(Ta0.75Ti0.25)2AlC [P6_3/mmc], randomly substituted solid solution / r2SCAN / alloy mixing energy E_mix: -30.0 meV atom⁻¹ / regular-solution interaction parameter: -0.320 eV per shared site / mass density: 9.82 g/cm³ / departure of the cell volume from Vegard's law (positive if larger): -0.2 %
Sn0.929Si0.071O2 [P4_2/mnm], randomly substituted solid solution / r2SCAN / alloy mixing energy E_mix: 29.8 meV atom⁻¹ / regular-solution interaction parameter: 1.348 eV per shared site / mass density: 6.79 g/cm³ / departure of the cell volume from Vegard's law (positive if larger): 0.1 %
Zr0.938Nb0.062O2 [P2_1/c], randomly substituted solid solution / r2SCAN / alloy mixing energy E_mix: 5.5 meV atom⁻¹ / regular-solution interaction parameter: 0.282 eV per shared site / net spin magnetization: 0.02 μ_B/atom / mass density: 5.80 g/cm³ / departure of the cell volume from Vegard's law (positive if larger): 0.2 %
Cu2Cd0.375Zn0.625GeS4 [Pmn21], random alloy / r2SCAN / alloy mixing energy E_mix: 3.4 meV atom⁻¹ / regular-solution interaction parameter: 0.115 eV per shared site / mass density: 4.49 g/cm³ / departure of the cell volume from Vegard's law (positive if larger): 0.0 %
Nb0.75Ta0.25S2 [P6_3/mmc], randomly substituted solid solution / r2SCAN+rVV10 / alloy mixing energy E_mix: -2.4 meV atom⁻¹ / regular-solution interaction parameter: -0.038 eV per shared site / net spin magnetization: 0.00 μ_B/atom / mass density: 5.07 g/cm³ / departure of the cell volume from Vegard's law (positive if larger): 0.0 %
Au0.492Al0.508 [Fm-3m], randomly substituted solid solution / r2SCAN (remark: The cell didn't keep the structure that is given, since its atoms moved up to 2.1 Å from their sites and it was strained by 7%, so its values are those of a distorted form) / alloy mixing energy E_mix: -243.7 meV atom⁻¹ / regular-solution interaction parameter: -0.975 eV per shared site / mass density: 10.37 g/cm³ / departure of the cell volume from Vegard's law (positive if larger): 6.8 %
Ca4BiPO [I4/mmm], randomly substituted solid solution / r2SCAN+rVV10 / alloy mixing energy E_mix: 20.5 meV atom⁻¹ / regular-solution interaction parameter: 0.287 eV per shared site / mass density: 4.15 g/cm³ / departure of the cell volume from Vegard's law (positive if larger): 0.4 %
(Bi0.875V0.125)2Te3 [R-3m], randomly substituted solid solution / r2SCAN+rVV10 / alloy mixing energy E_mix: 9.8 meV atom⁻¹ / regular-solution interaction parameter: 0.224 eV per shared site / net spin magnetization: 0.10 μ_B/atom / mass density: 7.44 g/cm³ / departure of the cell volume from Vegard's law (positive if larger): 0.7 %